{"formula": "Ba2Pt5Si", "sg": "I4mm, tetragonal", "xc": "r²SCAN", "imaginary dielectric function ε2 (interband only) at 0.5 eV": 21, "imaginary dielectric function ε2 (interband only) at 0.75 eV": 20, "imaginary dielectric function ε2 (interband only) at 1 eV": 18, "imaginary dielectric function ε2 (interband only) at 1.25 eV": 11, "imaginary dielectric function ε2 (interband only) at 1.5 eV": 16, "imaginary dielectric function ε2 (interband only) at 2 eV": 18}